Formula  System  Theory  Average AIM (Bader) charge of V [e]  Average AIM (Bader) charge of Zr [e]  Average AIM (Bader) charge of O [e]  Average AIM (Bader) charge of N [e]
(V, N)-codoped ZrO2 in the antipolar Pbca structure (6.25% cation and 3.12% anion substitution, respectively)  fully relaxed Zr30V2O62N2 supercell, one special quasi-random structure  r²SCAN+rVV10  2.16  2.69  -1.33  -1.13